Simulation summary

We ran r²SCAN on a sheet of SnMgO2 (ε_biax = +2% in plane) and found that its energy relative to the unstrained cell is 3.014 meV/atom and its mean in-plane stress, positive in tension is 1.913 N/m. When InGaP2 (P3m1) (-0.8% biaxial strain in the (0001) plane) is calculated with MACE-MPA-0 (machine-learned potential), the energy relative to the unstrained cell is 1.364 meV/atom and the mean in-plane stress, positive in tension is -1.161 GPa. We ran SevenNet-l3i5 (machine-learned potential) on Cr2PI (Pmn21, orthorhombic) (uniaxial [001] strain of +2%) (remark: doubtful) and found that its energy relative to the unstrained cell is 3.020 meV/atom and its uniaxial stress, positive in tension is 2.600 GPa. When CaCu2O2 (I41/amd) (-0.8% uniaxial strain along [110]) is calculated with MACE-MPA-0 (machine-learned potential), the energy relative to the unstrained cell is 0.165 meV/atom and the uniaxial stress, positive in tension is -0.492 GPa.